Computed values

Crystal & Space group & Case & Theory & Remark & Result \\
\hline
α-quartz SiO$_{2}$ & P3$_{2}$21 & H–P defect pair (H$_{\mathrm{i}}$–P$_{\mathrm{Si}}$), charge -1, spin 1/2, about C1 symmetry, nucleus: O with 2 Si at 1.61 Å, 3.78 Å from the atom with the most spin & r2SCAN on HSE06 geometries & this charge is never the stable one; in a test radical the isotropic part was over 25% off the all-electron value & isotropic hyperfine parameter a for ¹⁷O -7.14 MHz; ¹⁷O axial hyperfine parameter b with A∥ = a + 2b -0.72 MHz \\
monoclinic HfO$_{2}$ & P2$_{1}$/c & H–Ti defect pair (H$_{\mathrm{i}}$–Ti$_{\mathrm{Hf}}$), charge 0, spin 1/2, about C1 symmetry, nucleus: O with 1 H at 1.80 Å, 2 Hf at 2.05 to 2.11 Å and 1 Ti at 2.09 Å, 2.09 Å from the atom with the most spin & PBEsol on HSE06 geometries & - & isotropic hyperfine parameter a for ¹⁷O 4.55 MHz; ¹⁷O axial hyperfine parameter b with A∥ = a + 2b -1.66 MHz; electric quadrupole interaction constant eQV_zz/h of O-17 -1.06 MHz; net unpaired spin inside the atomic Voronoi polyhedron 0.014 electrons \\